DFT results

Calculations on the (001) surface of Y3CoSi3 (space group C2/m) (ending in Y over Co) with r²SCAN yield a workfunction of 2.77 eV.